Computed values

Calculations on Sc-doped Ru(10-10) (one substitutional dopant, site 0.7 Å below the surface) with rev-vdW-DF2 yield a height of Sc relative to the top atomic plane of the clean surface of -0.33 Å, an off-center displacement of Sc of 0.36 Å, a minimum Sc–Ru interatomic distance of 2.68 Å, a Bader net atomic charge Q(Sc) of 1.35 e and a maximal displacement magnitude among host atoms of 0.13 Å.
Calculations on Sc-doped Rh(110) (one substitutional dopant, site 4.0 Å below the surface) with rev-vdW-DF2 yield a height of Sc relative to the top atomic plane of the clean surface of -3.86 Å, an off-center displacement of Sc of 0.10 Å, a minimum Sc–Rh interatomic distance of 2.69 Å, a Bader net atomic charge Q(Sc) of 1.44 e and a maximal displacement magnitude among host atoms of 0.09 Å.
With rev-vdW-DF2, we obtain for substitutional Sc at the Ru site 0.2 Å below the Ru/Si-terminated (110) surface of CsCl-type RuSi a height of Sc relative to the top atomic plane of the clean surface of 0.33 Å, an off-center displacement of Sc of 0.50 Å, a minimum Sc–Si interatomic distance of 2.72 Å, a minimum Sc–Ru interatomic distance of 2.97 Å, a Bader net atomic charge Q(Sc) of 1.40 e and a maximal displacement magnitude among host atoms of 0.27 Å.
Calculations on Sc incorporated at one Si lattice site in the surface plane of NiSi(010) with mixed Ni–Si termination (axes b < a < c) with rev-vdW-DF2 yield a height of Sc relative to the top atomic plane of the clean surface of 0.38 Å, an off-center displacement of Sc of 0.60 Å, a minimum Sc–Ni interatomic distance of 2.51 Å, a minimum Sc–Si interatomic distance of 2.88 Å, a Bader net atomic charge Q(Sc) of 1.40 e and a maximal displacement magnitude among host atoms of 0.15 Å.